Simulation summary

TiTa2N3 [I4/mmm] by rSCAN => average volume per atom 10.3 Å³ per atom